First-principles data

1. Ca2Y4HfTiP8 (C2/m): DFT-HSE06 (remark: doubtful: it includes the strain energy of another functional's geometry) mixing energy relative to CaY$_{2}$HfP$_{4}$ and CaY$_{2}$TiP$_{4}$ in the P2/m structure 2.278 meV/atom